DFT results

## Hf4B2GeZn (P-6m2, no. 187)
HISS results
DOS within ~0.2 eV of EF: 0.357 states/eV per atom

## CoNiCu4Al4 (Cm, no. 8), uniaxial strain ∥ [001]: +1%, transverse dimensions constant
r²SCAN results
DOS within ~0.2 eV of EF: 0.512 states/eV per atom
E(ε) − E(0): 0.744 meV atom⁻¹
tension-positive uniaxial stress: 1.986 GPa

## ScCr2Ge2 (I4/mmm, no. 139), under biaxial strain of -1.5% in the (001) plane, other dimensions fixed
r²SCAN results
DOS within ~0.2 eV of EF: 0.395 states/eV per atom
largest local spin magnetic moment μ_spin: 3.013 μB
E(ε) − E(0): 5.141 meV atom⁻¹
mean biaxial stress (tension positive): -3.357 GPa

## SrAuAl2Ge (I4mm, no. 107), in the SrAuIn2Ge lattice
LDA results
DOS within ~0.2 eV of EF: 0.308 states/eV per atom

## Pb2CoWO6 (lead cobalt tungstate) (C2/m, no. 12)
PBEsol+SOC results
DOS within ~0.2 eV of EF: 0.473 states/eV per atom
largest local spin magnetic moment μ_spin: 2.588 μB
magnitude of the largest atomic orbital magnetic moment: 0.188 μB

## Hf2FeIn (P4/mmm, no. 123)
OFR2 results
DOS within ~0.2 eV of EF: 0.499 states/eV per atom
Fermi-surface average of vF: 3.905 10⁵ m/s
DOS spin polarization near EF: 23.34 %
largest local spin magnetic moment μ_spin: 1.398 μB

## RuCo2GeSi2 (Amm2, no. 38), +1% [001] uniaxial strain
HSE results
DOS within ~0.2 eV of EF: 0.193 states/eV per atom
DOS spin polarization near EF: 19.64 %
largest local spin magnetic moment μ_spin: 1.239 μB

## NiAl3 (nickel trialuminide) (Pmmm, no. 47)
vdW-DF results
DOS within ~0.2 eV of EF: 0.435 states/eV per atom
Fermi-surface average of vF: 7.440 10⁵ m/s

## TaMn2P2 (I4/mmm)
GGA-PBEsol results
DOS within ~0.2 eV of EF: 0.926 states/eV per atom

## Zr2TaVGe2 (Immm, no. 71)
HSE results
DOS within ~0.2 eV of EF: 0.339 states/eV per atom
isotropic shear modulus μ (Hill approximation): 88.01 GPa
VRH Young's modulus: 223.8 GPa
ν_VRH: 0.271
longitudinal wave velocity of the polycrystalline aggregate: 5.640 km/s
aggregate shear-wave velocity VS: 3.160 km/s

## SrMg2La (Fm-3m, no. 225)
HSE results
DOS within ~0.2 eV of EF: 0.746 states/eV per atom
Fermi-surface average of vF: 4.543 10⁵ m/s

## Zn3CuS4 (P-43m, no. 215)
GGA-PBEsol results
DOS within ~0.2 eV of EF: 0.566 states/eV per atom